## tetragonal Sc4NiAu3 intermetallic (space group P4/mmm, No. 123)
DFT-r2SCAN results
spectral reflectance R(λ) at 450 nm: 31 %
spectral reflectance R(λ) at 550 nm: 32 %
spectral reflectance R(λ) at 633 nm: 41 %
spectral reflectance R(λ) at 650 nm: 44 %

## NiSbO4 (space group I41md)
r2SCAN+U results
spectral reflectance R(λ) at 450 nm: 11 %
spectral reflectance R(λ) at 550 nm: 14 %
spectral reflectance R(λ) at 633 nm: 33 %
spectral reflectance R(λ) at 650 nm: 37 %

## SrZn2InSn (space group I4mm)
DFT-r2SCAN results
spectral reflectance R(λ) at 450 nm: 59 %
spectral reflectance R(λ) at 550 nm: 58 %
spectral reflectance R(λ) at 633 nm: 54 %
spectral reflectance R(λ) at 650 nm: 53 %

## Sc2HfNi4Ge2Si2 (space group Immm)
DFT-r2SCAN results
spectral reflectance R(λ) at 450 nm: 46 %
spectral reflectance R(λ) at 550 nm: 49 %
spectral reflectance R(λ) at 633 nm: 48 %
spectral reflectance R(λ) at 650 nm: 48 %

## tetragonal ScZr2Cu intermetallic (space group I4/mmm, No. 139)
DFT-r2SCAN results
spectral reflectance R(λ) at 450 nm: 55 %
spectral reflectance R(λ) at 550 nm: 54 %
spectral reflectance R(λ) at 633 nm: 59 %
spectral reflectance R(λ) at 650 nm: 60 %

## CaAgZn (space group Imm2)
DFT-r2SCAN results
spectral reflectance R(λ) at 450 nm: 72 %
spectral reflectance R(λ) at 550 nm: 73 %
spectral reflectance R(λ) at 633 nm: 72 %
spectral reflectance R(λ) at 650 nm: 71 %

## tetragonal Ir2ZrAl intermetallic (space group I4/mmm, No. 139)
DFT-r2SCAN results
spectral reflectance R(λ) at 450 nm: 50 %
spectral reflectance R(λ) at 550 nm: 47 %
spectral reflectance R(λ) at 633 nm: 52 %
spectral reflectance R(λ) at 650 nm: 54 %

## CaYPt2P2 (space group P-3m1)
DFT-r2SCAN results
spectral reflectance R(λ) at 450 nm: 30 %
spectral reflectance R(λ) at 550 nm: 43 %
spectral reflectance R(λ) at 633 nm: 51 %
spectral reflectance R(λ) at 650 nm: 52 %